DFT results

## SnNbS2 (P-6m2, No. 187), (0001) surface plane
r²SCAN results
work function: 6.17 eV

## pyrite CuS2, (201) surface plane
r²SCAN results
work function: 5.36 eV